Compound & Case & Functional & Remark & Decadic logarithm of the rate constant for release of the gaseous product from the surface in s⁻¹ at 250 °C & log10 γ (γ = reaction probability per collision) at 250 °C \\
\hline
methylated amorphous SiO2 (a model of SiOCH), with 2.8 Si-CH3 and 1.4 OH per nm² & reaction C4H7O2* + H2 → nPrCOOH + H* at a full inhibitor layer of butanoic acid (bound by nPrCOOH + OH* → C4H7O2* + H2O; 0.7 per nm²), 1.45 nm² cell, gas at 10 Pa & transition-state theory on r2SCAN+rVV10 & this method missed its lab check on layers' densities and losses; one patch of a glass that a learned potential made; the slab may have a lower form & 11.9 & -17.2 \\